DFT results

## CaCsCl<sub>3</sub> (P6<sub>3</sub>/mmc)
r2SCAN results
net magnetic moment μ: 0.00 μB/atom

## CuLa<sub>2</sub>As<sub>2</sub> (P6<sub>3</sub>/mmc)
r2SCAN results
ΔH<sub>f</sub>: -1.38 eV per atom

## PdBr2 (C2/c)
HSE06 results
computed direct gap E<sub>g</sub>^dir: 2.32 eV

## SrI<sub>2</sub>O<sub>6</sub> (P-3)
HSE06+D3 results
computed E<sub>g</sub>: 5.38 eV

## LiOH·H<sub>2</sub>O (P2), compare: structure
RPBE results
electronic band gap from the Hammer–Hansen–Nørskov (RPBE) functional: 4.32 eV

## MnO(SeO4) (C2/c)
r2SCAN+U results
maximum magnetic moment on an individual atom: 2.31 μ_B
magnetisation μ<sub>0M</sub>: 0.00 T
E(lowest non-FM order) − E(FM): -63 meV per magnetic atom

## KBiF4 (P21/m, No. 11)
DD-r2SCANH with spin-orbit coupling results
difference between the lowest direct and fundamental band gaps (E<sub>dir</sub> − E<sub>g</sub>) in DD-r2SCANH: 0.34 eV

## Be<sub>2</sub>BF<sub>7</sub> (Imm2)
a learned potential, on a structure that the potential relaxed and DFT didn't results
equilibrium volume V<sub>0</sub> from ML force field relaxation only (no DFT relaxation): 15.46 Å3/atom
MLIP formation energy (MLIP-relaxed structure, no DFT relaxation): -3.323 eV per atom
MLIP energy above competing phases (MLIP-relaxed structure, no DFT relaxation): 27 meV/atom

## BaCs<sub>3</sub>AsI<sub>2</sub> (P-6m2)
r2SCAN results
ΔH<sub>f</sub>: -1.34 eV per atom

## Ga<sub>4</sub>PtSc (Cmcm)
r2SCAN results
bulk modulus B: 107 GPa

## TlCs<sub>6</sub>Te<sub>2</sub> (R-3m)
PBE results
crystal density: 3.74 g/cm³
formation energy with respect to competing phases: 36 meV/atom
cohesive energy: 1.92 eV per atom
N(E<sub>F</sub>): 0.30 per eV per atom

## MnCsO<sub>3</sub> (Pbcm)
r2SCAN results
crystal density: 4.15 g/cm³
formation energy with respect to competing phases: 104 meV/atom
cohesive energy: 4.28 eV per atom